| Crystal | Symmetry | Case | Method | Remark | Surface energy [J/m²] | measured |
|---|---|---|---|---|---|---|
| rhombohedral CdBeSSe | R3m, rhombohedral | (11-20) facet, 5.8-Å-thick slab | PBE+D3(BJ) | doubtful: it includes the strain energy of another functional's geometry | 0.69 | - |
| tetragonal CdSrGeTe4 | P-42m, tetragonal | (100) facet, 21.0-Å-thick slab | PBE | - | 0.13 | - |
| rhombohedral Al2O3 (aluminum oxide) | R-3, rhombohedral | (11-20) facet, 4.8-Å-thick slab | PBE | - | 1.35 | Al2O3 (phase not stated): mean surface energy 0.905 J/m² (face) |
| trigonal ordered CdS0.5Se0.5 | P3m1, trigonal | (11-20) facet, 4.3-Å-thick slab | revPBE+D3(BJ) | doubtful: it includes the strain energy of another functional's geometry | 0.47 | - |
| WGeSi | I4mm | (100) surface, 9.9 Å film | LDA | doubtful: it includes the strain energy of another functional's geometry | 2.70 | - |
| CaBeZnGe2 | P4/nmm | (100) surface, 6.1 Å film | PET-MAD-S 1.6 (machine-learned potential) | - | 0.94 | - |
| Ta2NbC3 | P-3m1 | (10-10) surface, 10.9 Å film | PBE | doubtful: it includes the strain energy of another functional's geometry | 3.44 | - |
| orthorhombic ordered W0.75Mo0.25 | Immm, orthorhombic | (010) facet, 6.7-Å-thick slab | PBEsol | - | 3.54 | - |
| tetragonal Zr2N (zirconium nitride) | P42/mnm, tetragonal | (100) facet, 8.1-Å-thick slab | PBEsol | - | 2.58 | - |
| trigonal B2PSb | P3m1, trigonal | (11-20) facet, 8.7-Å-thick slab | SevenNet-0 (machine-learned potential) | - | 0.60 | - |
| trigonal Mg5ZnO6 (magnesium zinc oxide) | P31m, trigonal | (10-10) facet, 14.9-Å-thick slab | rigid-ion Morse (force field) | - | 1.28 | - |
| hexagonal AlInO3 (aluminum indium oxide) | P63/mmc, hexagonal | (10-10) facet, 8.5-Å-thick slab | PBE | - | 0.86 | - |